DFT results

3C-SiC in F-43m, Au on Si's site, neutral, 3 unpaired electrons, 1e20 defects/cm³ by HSE06 (partly with r²SCAN force constants) + T-matrix and Boltzmann transport (remark: the same calculation in r2SCAN missed its lab check; leaves out scattering by the defect's spin or reorientation; from a small supercell, whose images affect the defect strongly) → average phonon-defect scattering rate at 2 THz due to the mass difference only 3.9 ns⁻¹, average phonon-defect scattering rate at 3 THz due to the mass difference only 54 ns⁻¹, average phonon-defect scattering rate at 4 THz due to the mass difference only 780 ns⁻¹, average phonon-defect scattering rate at 6 THz due to the mass difference only 130 ns⁻¹, average phonon-defect scattering rate at 8 THz due to the mass difference only 65 ns⁻¹, average phonon-defect scattering rate at 12 THz due to the mass difference only 64 ns⁻¹